Calculated properties

Task: estimate the PET-OMat-S (machine-learned potential) result for MnCuZn6 in P4/mmm, #123 (+2% (001) biaxial strain).
Answer: E_strained − E_unstrained 2.939 meV atom⁻¹ and mean in-plane stress σ_∥ (positive = tensile) 1.459 GPa

Task: estimate the PET-OMat-S (machine-learned potential) result for Al8N2P4SbAs in Fmm2, #42 (+1.5% axial strain in the [001] direction).
Answer: E_strained − E_unstrained 0.973 meV atom⁻¹ and tension-positive uniaxial stress 1.069 GPa